DFT-PBEsol predicts that Bi2SbTe(10-10) surface (space group R-3m) (4.0 Å film) has a surface energy of 0.4 J/m2. DFT-PBEsol predicts that a (101) surface slab of Ta3B2 (about 9 Å thick) has a lattice constant a of 6.156 Å, a lattice constant b of 6.969 Å, a mean distance to the nearest neighbour of 2.177 Å and a height between the outermost atoms of 7.864 Å.